{"compound": "orthorhombic CaPdAuSi2", "space_group": "F222", "method": "DFT (r2SCAN)", "remark": "doubtful: it includes the strain energy of another functional's geometry", "formation energy referenced to the I4/mmm phases of CaPd2Si2 and CaAu2Si2 [meV per atom]": 4.102}